1. clean Mo(110) surface, tetrakis(dimethylamido)hafnium adsorbed on a full inhibitor layer of (dimethylamino)trimethylsilane (bound by SiMe3(NMe2) → SiC5H14N* + ½ H2; 2.0 per nm²), less one molecule per cell,, 1.54 nm² cell: r²SCAN+rVV10 minimum Hf(molecule)–Mo(surface) distance 2.94 Å, h(Hf) of the precursor above the uppermost heavy atom of the unperturbed layer -2.1 Å, net molecular charge in the adsorbed state (Bader partitioning) -0.44 e